## Hf$_{4}$NiAl (P4/mcc)
PBEsol results
density of states within about 0.4 eV of the Fermi level: 1.195 states/eV per atom

## Cu$_{4}$Zn$_{3}$ (R$\bar{3}$)
HISS results
density of states within about 0.4 eV of the Fermi level: 0.216 states/eV per atom

## MAX-phase Mo$_{2}$GaC
rMS-RPBEl results
density of states within about 0.4 eV of the Fermi level: 0.570 states/eV per atom

## HfZrCTe (P63mc), neutral H interstitial, 32-atom cell
r2SCAN+SOC results
density of states within about 0.4 eV of the Fermi level: 0.265 states/eV per atom

## MnAu$_{2}$Al (P4/mmm)
r2SCAN+rVV10 results
remark: not the ground state
density of states within about 0.4 eV of the Fermi level: 0.379 states/eV per atom
spin polarisation near the Fermi level: -24.48 %
largest spin moment on one atom: 4.243 μB

## CoAg$_{7}$ (Fmmm)
HSE12s results
density of states within about 0.4 eV of the Fermi level: 0.236 states/eV per atom
spin polarisation near the Fermi level: -3.44 %
largest spin moment on one atom: 2.057 μB

## Ru$_{3}$Ir (P6$_{3}$/mmc), point defect Fe$_\text{Ru}$, 1 in every 18 substituted
GAM results
density of states within about 0.4 eV of the Fermi level: 0.926 states/eV per atom
spin polarisation near the Fermi level: 2.49 %
net spin moment of the cell: 2.744 μB
largest spin moment on one atom: 2.910 μB

## Zr$_{3}$CN$_{2}$ (P$\bar{6}$m2), point defect Mo$_\text{Zr}$ (site 2 of 4), dopant: Mo, 5.56%
r²SCAN results
density of states within about 0.4 eV of the Fermi level: 0.248 states/eV per atom

## Sc$_{4}$C$_{2}$F (R$\bar{3}$m), point defect V$_\text{Sc}^{0}$ (6-fold site), 28-atom simulation cell
r²SCAN results
density of states within about 0.4 eV of the Fermi level: 0.434 states/eV per atom

## IrPt$_{4}$Ni$_{5}$ (P4/mmm)
LDA results
density of states within about 0.4 eV of the Fermi level: 1.557 states/eV per atom
spin polarisation near the Fermi level: -15.19 %
largest spin moment on one atom: 0.569 μB

## La$_{2}$Zn$_{4}$Ga$_{3}$Sn (C222)
r²SCAN results
density of states within about 0.4 eV of the Fermi level: 0.262 states/eV per atom

## YSn (P2$_{1}$/m)
PBEsol results
density of states within about 0.4 eV of the Fermi level: 0.561 states/eV per atom
shear modulus (Hill average): 37.17 GPa
Young's modulus (Hill average): 95.11 GPa
Poisson's ratio (Hill average): 0.279
longitudinal speed of sound in a polycrystal: 4.327 km/s
transverse speed of sound in a polycrystal: 2.394 km/s

## Y$_{3}$Pd$_{8}$Au (Cm), point defect Ag$_\text{Pd}$ (site 4 of 4), 1 in every 24 substituted
r2SCAN+D3(BJ)+SOC results
remark: doubtful: the cells may differ in a second way, such as a distortion that only some of them made, so their differences needn't come from the stated change
density of states within about 0.4 eV of the Fermi level: 0.417 states/eV per atom

## ZrS (P4/nmm), Mg substituting for Zr, 5% Mg
HSE12s results
density of states within about 0.4 eV of the Fermi level: 0.445 states/eV per atom

## LaCu$_{2}$Au (Cmcm)
LDA results
density of states within about 0.4 eV of the Fermi level: 0.546 states/eV per atom

## Rh5PtAl6 (C2/m), Pb substituting for Al (next to 6 Al, 2 Pt and 6 Rh), 1 in 18
LDA results
density of states within about 0.4 eV of the Fermi level: 0.307 states/eV per atom